Simulation summary

PBE0-D3(BJ) predicts that the gas-phase reaction SnMe4 + H2S → SnMe3(SH) + CH4 (remark: not checked against measurements) has a reaction enthalpy at 298 K of -92.3 kJ mol⁻¹ and a ΔS_rxn at 298 K and 1 bar of 8 J/(mol K).
r2SCAN gives the (103) surface of WSi2 [I4/mmm] (C11b structure, 16.2 Å slab, relaxed in the 1×1 cell, cut between atomic planes 2.00 Å apart, with W and Si outermost on both sides, for the outermost Si atom) a vertical shift from the bulk lattice site (positive towards the vacuum) of 0.06 Å, an in-plane shift Δr_∥ from the bulk lattice site of 0.03 Å, a Bader charge of -0.15 e and a closest Si-W contact of 2.592 Å.
HSE06 predicts that Y4C5 [Pbam] (crystal structure from r2SCAN, cell edges c, a, b in order of increasing length) has a Sharvin conductance per unit area through the (111) plane of 0.391 ×10¹⁵ S/m².
r²SCAN-D4/SMD//B3LYP-D4 with no outer waters predicts that the aqueous conversion of [Zr(O2)(H2O)6]²⁺ (distorted dodecahedral, singlet, ligand bound by 2 O) to [Zr(HO2)(OH)(H2O)5]²⁺ (dodecahedral, singlet, ligand bound by 1 O and 1 OH, protonated at coordinated O) (balanced by liquid water; ligand, in any protonation state: peroxide) (remark: not checked against measurements) has a ΔG°(25 °C) of 9.1 kJ mol⁻¹.
RPBE at r²SCAN's lattice gives Mg on Si's site in beta-Si3N4 [P63/m] (charge -1, Cs symmetry) a mean separation of the defect's magnesium atom from 3 neighbouring nitrogen atoms of 1.925 Å.
HSE06 predicts that Ge on Si's site next to interstitial H in α-quartz SiO2 [P3221] (charge 0, spin 1/2, about C1 symmetry, nucleus: O with 2 Si at 1.61 to 1.62 Å, 2.79 Å from the atom with the most spin) (remark: this charge is never the stable one) has a ¹⁷O principal hyperfine coupling constant (smallest in magnitude) of -54.6 MHz, a ¹⁷O principal hyperfine coupling constant (middle by magnitude) of -54.8 MHz, a ¹⁷O principal hyperfine coupling constant (largest in magnitude) of -82.0 MHz and a core correction A_1c to the ¹⁷O Fermi-contact hyperfine coupling of 6.31 MHz.
PBEsol ΔSCF on r²SCAN geometries gives a Ti atom (bonded to 5 N at 2.04 to 2.14 Å and 1 Cl at 2.42 Å; bonded to the added Cl; in the electrode's outer plane) at Cl on O's site (2.3 Å into the amorphous HfO2 from the electrode's outer plane) in a stack of amorphous HfO2 between TiN(001) electrodes with 5.2 more O per nm² (remark: atoms' shifts narrowly missed their lab check; one small model of the interface; the stack has a lower, rebuilt form) a defect-induced shift in the Ti 2p binding energy of the same atom of -0.35 eV, an initial-state contribution to the Ti 2p core-level shift relative to the same atom without the defect of 0.13 eV and a contribution of final-state screening to the titanium 2p XPS shift compared with the same atom without the defect of -0.48 eV.
CCSD(T)//ωB97X-D3(BJ) gives the gas-phase dissociative electron attachment e⁻ + MoO2(OMe) → MoO(OMe) + O⁻ (remark: not checked against measurements; some of this molecule's thresholds have a large triples correction) a thermochemical onset at 0 K of 5.01 eV.